At the DFT-r2SCAN level, GaCuTi [P-6m2] shows an absorptive part ε2 of the interband dielectric function averaged from 800 to 2500 nm of 31.
At the r²SCAN+U level, V2O3F3 [P1] shows a number of 3d electrons per vanadium atom in filled states of 2.8, a mean energy of the filled vanadium 3d states measured from the valence band edge of -4.19 eV, a number of 2p electrons per oxygen atom in filled states of 4.6, a mean energy of the filled oxygen 2p states measured from the valence band edge of -3.58 eV, a number of 2p electrons per fluorine atom in filled states of 5.6 and a mean energy of the filled fluorine 2p states measured from the valence band edge of -4.61 eV.